DFT results

Crystal & Symmetry & Case & Method & Remark & Equilibrium Ea for Al-vacancy-assisted diffusion from the ground-state site, Pt-rich [eV] & Q (V_Al mechanism, equilibrium, Al-rich, from the most stable site) [eV] \\
\hline
PtAl2 & Fm-3m & dissolved Sb, rich limits set by the pure elements or spontaneous vacancies, ignoring other compounds & PBEsol on r²SCAN geometries & the same calculation in r2SCAN missed its lab check & 2.13 & 4.55 \\